HSE06 run on tetragonal GeInMn2 (P4/mmm) (remark: doubtful: it relaxed to a cell whose proportions differ from the given one's by over 8%) finished: average volume per atom = 18.8 A^3/atom
r2SCAN run on tetragonal N4NbV3 (I4/mmm) finished: average volume per atom = 9.2 A^3/atom